{"formula": "InAuAlAs3", "sg": "Cm", "xc": "PET-OMat-S (machine-learned potential)", "bulk modulus [GPa]": 59}